Calculated properties

r2SCAN run on Zn at the coincidence interface of Ru(0001) with N-terminated wurtzite AlN(000-1), one solute atom per 0.76 nm², matched at 4:3 surface cells, rotated by 30°, AlN strained by 0.5% and 0.5% (remark: not checked against measurements; an idealized interface, with no sites tried inside the AlN) finished: ΔE_seg^s, bulk Ru substitutional site → Ru fracture surface (negative if segregation is favored) = -1.36 eV